{"formula": "baddeleyite (zirconia)", "case": "F-La pair (F_O–La_Zr), charge +1, spin 1/2, on the O site with 3 Zr at a mean 2.09 Å, about C1 symmetry, nucleus: Zr with 7 O at 2.02 to 2.37 Å, 2.12 Å from the atom with the most spin", "xc": "DD-PBE0 on HSE06 geometries", "remark": "a lower, rearranged state exists", "quadrupole coupling eQVzz/h of ⁹¹Zr [MHz]": -45.8, "net spin on the atom (in its Voronoi cell) [electrons]": -0.014}